First-principles data

When Na2Tl6TeBr7 [Cm] (middle pair) is calculated with DFT (PBEsol), the shortest distance between the two Te atoms is 5.367 Å.
When Al₂₅Te₂P₂₇ [R3m, no. 160] (far configuration) is calculated with DFT (r2SCAN), the shortest distance between the two Te atoms is 6.758 Å.
We ran DFT (r2SCAN) on Bi₂Ag₄Sb₂TeSe₇ [P2/m, no. 10] (far configuration) and found that its shortest distance between the two Te atoms is 5.586 Å.
When Ba₉K₉Sb₈Te [P1, no. 1] (middle pair) is calculated with DFT (r2SCAN), the shortest distance between the two Te atoms is 5.807 Å.